First-principles data

TiSi$_{2}$ (space group Cmcm, no. 63), vacancy-mediated yttrium diffusion, on Ti's site, paired with a vacancy of Ti, axes a < c < b | PBEsol on r²SCAN geometries (remark: not checked against measurements; an upper bound; activation energies built on it missed their lab check) | barrier to migration parallel to the (010) plane 5.84 eV | upper bound on the migration barrier for three-dimensional diffusion 6.77 eV | peak energy of the highest impurity–vacancy exchange step, measured from the most strongly bound impurity–vacancy pair 5.08 eV
a-Si:H (10% H, H$_{12}$Si$_{108}$ cell), reaction Si-Si + CH3OH → Si-OCH3 + H-Si of one molecule with one Si-Si bond, at one 2.38 Å bond picked as typical, with the attacked Si bonded to 4 Si, and the leaving Si to 4 Si at angles of 96°, 110° and 131° to the bond | r²SCAN on r²SCAN+rVV10 geometries (remark: the same calculation in r2SCAN+rVV10 missed its lab check on reaction energies; a learned potential made the glass; some cells of the glass have a lower form; the search may have missed a lower form) | energy of the product minus that of the free molecule plus the empty glass 2.25 eV
Si(100)-(2×1) with the dangling bond of every dimer atom saturated by one H, Cu atom (in C5HCuF6O2; bonded to 2 O, and to 3 Si of the surface) of the adsorbed product of the step Si-H* + Cu(hfac)2 → Si-Cu(hfac)* + Hhfac, coverage 0.85 per nm² | r²SCAN+rVV10 (remark: the product may have lower forms) | Cu-O bond distance 1.97 angstrom | distance from Cu to the nearest surface Si atom 2.25 angstrom | largest Cu(adsorbate)–Si(surface) bond distance 2.64 angstrom | perpendicular height above the outermost heavy atom of the adsorbate-free substrate 1.1 angstrom
alpha-quartz SiO2 (space group P3221), Zr on Si's site next to a vacancy of O, net spin 0 μB at charge +2 and 1 μB at charge +1, in a metastable form at charge +2 | HISS (remark: one charge is never the lowest (negative U)) | mass-weighted structural difference ΔQ = (Σ m$_{i}$ ΔR_i²)^½ between charge states +2 and +1 9.04 amu^½ Å | max. atomic displacement, +2/+1 1.17 angstrom
cubic In$_{2}$O$_{3}$, N$_{O}$-Zn$_{In}$, charge -1, spin 1/2, on the In site with 6 O at a mean 2.19 Å, about C1 symmetry, nucleus: In with 1 N at 2.11 Å and 5 O at 2.20 to 2.23 Å, 2.11 Å from the atom with the most spin | r²SCAN on HSE06 geometries | indium-115 quadrupole coupling constant eQV_zz/h -208 MHz | atomic spin population (Voronoi partitioning) -0.008 electrons
NbSi$_{2}$ (space group P6$_{2}$22, no. 180), boron interstitial migration, at the highest saddle for diffusion in three dimensions, B next to 1 Si and 1 Nb | DFT-r2SCAN | nearest B–Si separation 1.83 angstrom | nearest B–Nb separation 1.99 angstrom | distance between the B atom and the closest Si site of the perfect lattice 1.16 angstrom | jump length of B 3.27 angstrom
amorphous In-Zn oxide (In:Zn = 1:2), H atom (neighbours Zn at 1.65 Å (which has 3 O), In at 1.95 Å (5 O); nearest O at 2.64 and 2.67 Å) at interstitial H (charge -1; as H on metal; nearest metals Zn at 1.7 Å, In at 2.0 Å, Zn at 2.7 Å, In at 2.8 Å and Zn at 2.9 Å) | HSE06 on r²SCAN geometries (remark: such values missed their lab check, which had only other elements; a learned potential made the glass; usually not the lowest form at this charge; includes a lasting rearrangement of the glass) | ²H quadrupole coupling C_Q (eQV_zz/h) 0.072 MHz | EFG tensor asymmetry 0.06
bare (110)-oriented surface of rutile-structured TiO$_{2}$, C atom (in C2H6In; bonded to 3 H and In; one of 2 alike) of the adsorbed product of the step InMe3 → InMe2* + Me*, coverage 0.87 per nm² | r²SCAN+rVV10 (remark: the product may have lower forms) | C-H bond distance 1.09 angstrom | C-In bond distance 2.14 angstrom | perpendicular height above the outermost heavy atom of the adsorbate-free substrate 3.0 angstrom
the aqueous cleavage of the Si-Cl bond of Si(SiH3)3-Cl (a cluster model of silicon after a halogen's etch) by OH⁻, 4 further explicit waters, etchant at 1 mol/L, associative path | ωB97M-V/SMD//B3LYP-D4 (remark: this method missed its lab check; rough, as its top isn't a saddle) | ΔE‡_elec(gas) contribution to ΔG‡ (25 °C) -62.3 kJ mol⁻¹ | implicit-solvent correction to the activation free energy at 25 °C 39.5 kJ mol⁻¹ | zero-point energy contribution to the Gibbs free energy of activation at 25 °C 4.4 kJ mol⁻¹ | thermal enthalpy term in the activation free energy at 25 °C 2.3 kJ mol⁻¹ | −TΔS‡ at 25 °C 45.8 kJ mol⁻¹
MoSi$_{2}$ (space group I4/mmm, no. 139), free-standing 0.59 nm thick (101) film, 6 atomic layers, both faces Si-terminated and cut 0.99 Å above the next Mo layer, with 7.4 N atoms/nm² adsorbed in an ordered layer on the top face, 300 K, current along [010] | DFT-r2SCAN (remark: not checked against measurements; partly reconstructed from the ideal cut; magnetic here, unlike the bulk, perhaps spuriously; functionals differ widely on its moments) | ballistic conductance per unit width G/W 4.22 G₀/nm | ballistic conductance per unit area 0.551 ×10¹⁵ S/m² | ballistic conductance per unit area relative to bulk 5.09 | conductivity relative to bulk at the same constant relaxation time 3.31 | majority-spin ballistic conductance fraction G$_{maj}$/(G$_{maj}$ + G$_{min}$) 45 % | G$_{bal}$/G$_{bal}$,clean along the same crystal direction 0.847
*AlH(CH3)2 + *RuCl4 → *AlH(CH3)2Cl + *RuCl3 on the mixed Al/Ru-terminated RuAl(110) surface | harmonic transition-state theory on rev-vdW-DF2 (remark: this method missed its lab check on barriers; close to its periodic image, so may depend on the cell's size; the barrier may be too low, as DFT didn't follow the whole path) | common logarithm of the rate constant of the forward reaction in s⁻¹ per site, at 200 °C and unit coverages 3.5 | common logarithm of the rate constant of the forward reaction in s⁻¹ per site, at 300 °C and unit coverages 5.2 | common logarithm of the rate constant of the forward reaction in s⁻¹ per site, at 400 °C and unit coverages 6.3 | log10 of the reverse rate coefficient in s⁻¹ per surface site at 300 °C, for unit coverages of the reacting species 11.8
aqueous cleavage of the Si-Sb bond of SiH2(OH)-SbH2 (a cluster model of antimony-doped silicon) by water (helped by H3PO4), 3 further explicit waters, etchant at 1 mol/L, direct path with no adduct | B3LYP-D4/C-PCM (remark: this method missed its lab check) | ΔG at 25 °C from the lower to the upper of the two points defining the ωB97M-V barrier 83.4 kJ mol⁻¹
Cr dissolved interstitially in a-SiCN:H with 39% H, charge 0, mean over cells | DD-PBE0 on r²SCAN geometries (remark: not checked against measurements; the glass is a bond-switching model; a lower path may be missing; a saddle is unconfirmed) | migration barrier over 10 Å from the lowest-energy site 2.65 eV
otherwise H-covered GaN(0001), strained by +3.0% in its plane, reaction NH3(g) + CH3* → NH2* + CH4(g) (exchange with a surface group; the molecule's H atom bonds to the surface group's C atom, and the rest of the molecule stays on the surface) at a surface Ga atom, H on three top atoms in four, a neighbouring Ga bears H, 1.11 nm² cell | r²SCAN+rVV10 | ZPE contribution to the surface reaction barrier E$_{a}$, referenced to the adsorbed reactant -0.17 eV | difference in zero-point energy between the transition state and the separated reactants -0.03 eV | change in the pre-reaction adsorption energy on including ZPE 0.14 eV | ΔZPE of reaction (separated reactants → separated products) 0.04 eV
diamond(111):H at full coverage (one H per topmost C atom), ordered monolayer of the alkyne C6H10 (C-H* + R-C≡CH → C-CH=CHR*, R = butyl), 4.56 molecules per nm², 1 per cell | rev-vdW-DF2 (remark: not checked against measurements) | average reaction energy per adsorbate (uncoated surface and gas as reference, negative = favourable) -1.52 eV | grafting energy per unit area from the vapour onto the ungrafted surface (negative = favourable) -6.9 eV/nm²
β-Ga$_{2}$O$_{3}$, Fe$_{Ga}$-Sn$_{Ga}$, charge +1, spin 5/2, on the Ga site with 6 O at a mean 2.00 Å and the Ga site with 6 O at a mean 2.00 Å, about C1 symmetry, nucleus: O with 2 Ga at 1.84 to 1.94 Å and 1 Fe at 1.96 Å, 1.96 Å from the atom with the most spin | DFT-HSE06 | p-projected spin magnetization within the atom's PAW sphere 0.108 electrons
adsorbate-free MgO(100), reaction MgCl2(PEt3)* + 2 H* (on O) → Mg vacancy holding 2 H + MgCl2(PEt3)(g) at a top Mg atom (originally bonded to 5 O), 1.41 nm² cell | HSE06-D3(BJ)//r²SCAN+rVV10 (remark: not checked against measurements; a state may be metastable) | desorption energy of the volatile etch product 3.76 eV
surface reaction CH$_{3}$CH$_{2}$C_ads → CH$_{3}$CHC_ads + H_ads on single-crystal Ir(100) | optB88-vdW//rev-vdW-DF2 (remark: the same calculation in rev-vdW-DF2 missed its lab check) | transition-state energy relative to the adsorbed reactant 0.75 eV
alpha-Al2O3 (space group R-3c), Cl on O's site next to Si on Al's site, charge -1, spin 1/2, about C1 symmetry, nucleus: O with 4 Al at 1.87 to 1.98 Å, 2.72 Å from the atom with the most spin | DFT-HSE06 | ¹⁷O hyperfine coupling (A$_{xx}$ + A$_{yy}$ + A$_{zz}$)/3 -23.4 MHz | ¹⁷O anisotropic HFCC A$_{aniso}$ (A∥ = A$_{iso}$ + 2A_aniso) -2.97 MHz | ¹⁷O quadrupole coupling constant 2.59 MHz | asymmetry parameter of the electric-field-gradient (EFG) tensor 0.49 | atomic spin population (Voronoi partitioning) 0.021 electrons | N$_{s}$↑ − N$_{s}$↓ in the atom's PAW sphere 0.003 electrons
polar Pca2₁ ZrO$_{2}$ with cation-site fractions of 6.25% Ca and 6.25% Mo, stress-free, one quasi-random Zr28Ca2Mo2O64 cell, uniform polarization reversal with the polar and spacer layers swapping roles | DFT-PBEsol (remark: the same calculation in r2SCAN+rVV10 missed its lab check; real films switch at far lower fields) | intrinsic coercive field from max. dE/dP along the path, forward switching 7.1 MV/cm | theoretical intrinsic coercivity from the steepest slope of the polarization-reversal path, backward 7.8 MV/cm
amorphous GeSe2, reaction Ge-Se + NH3 → Ge-NH2 + H-Se of one molecule with one Ge-Se bond, at one 2.35 Å bond picked as typical, with the attacked Ge bonded to 4 Se, and the leaving Se to 2 Ge at an angle of 107° to the bond | r²SCAN+rVV10 (remark: a learned potential made the glass; the highest of 2 saddles) | calculated band gap E$_{g}$ at Γ for the transition structure 0.98 eV
WH(O)2Cl + SiH4 → WH2(O)2 + SiH3Cl (gas-phase ligand exchange) | transition-state theory with Eckart tunneling on CCSD(T)//ωB97X-D3(BJ) (remark: not checked against measurements; its basis overbinds saddles with such heavy atoms, so the barrier is probably too low) | common logarithm of the high-pressure limiting rate coefficient in cm³ molecule⁻¹ s⁻¹ at 100 °C -27.7 | common logarithm of the high-pressure limiting rate coefficient in cm³ molecule⁻¹ s⁻¹ at 200 °C -24.7 | common logarithm of the high-pressure limiting rate coefficient in cm³ molecule⁻¹ s⁻¹ at 300 °C -22.7 | common logarithm of the high-pressure limiting rate coefficient in cm³ molecule⁻¹ s⁻¹ at 400 °C -21.3
Si vacancy with 4 added H atoms near the Si$_{2}$N$_{2}$O/Si(001) interface, 3.5 Å into the Si from interface 1 | DFT-r2SCAN (remark: one site in one model; a broken-symmetry spin state; not checked against measurements) | binding energy (positive if bound) relative to 4 separate atoms of interstitial H 8.4 Å into the Si (Fermi level at the VBM of Si) 7.69 eV | binding energy (positive if bound) relative to 4 separate atoms of interstitial H 8.4 Å into the Si (Fermi level at mid-gap of Si) 9.21 eV
ZrB$_{2}$ (space group P6/mmm, no. 191), fluorine interstitial migration, in the slowest direction, along [001] | RPBE + harmonic transition-state theory on rescaled r²SCAN geometries and vibrations (remark: not checked against measurements; most of the impurity would be trapped at vacancies, so a measured diffusivity would be lower) | log₁₀ D (D in m²/s) at 100 °C -24.0 | log₁₀ D (D in m²/s) at 400 °C -15.7 | log₁₀ D (D in m²/s) at 800 °C -11.9 | diffusion E$_{a}$ (local Arrhenius slope, 400 °C) 1.38 eV | base-10 logarithm of the Arrhenius prefactor for diffusion in m²/s at 400 °C -5.4